First-principles data

r2SCAN meta-GGA predicts that Co1 Cu1 Fe2 N1 (P4/mmm, #123) has a plasma frequency of 3.55 eV, a rms Fermi velocity of 2.60 ×10⁵ m/s, a resistivity times mean free path of 12.7 ×10⁻¹⁶ Ω m², a lowest plasma frequency of 3.28 eV, a highest plasma frequency of 3.68 eV and a resistivity times mean free path along best axis of 11.6 ×10⁻¹⁶ Ω m².
r2SCAN meta-GGA predicts that Ge2 Ni3 Sr1 (C2/m, #12) has an absorption of a small sphere in water (400 to 700 nm) of 26 μm²/μm³ and an absorption of a small sphere in water (700 to 1350 nm) of 6.0 μm²/μm³.
r2SCAN meta-GGA gives La3 Pt4 Sb4 (Immm, #71) an interband ε2 (3 eV) of 13 and an interband ε2 (5 eV) of 9.7.
r2SCAN meta-GGA gives La5Mg4Ag4 (I4/m) a mean Bader basin volume (La) of 28.8 Å³, a mean Bader basin volume (Mg) of 12.7 Å³ and a mean Bader basin volume (Ag) of 39.8 Å³.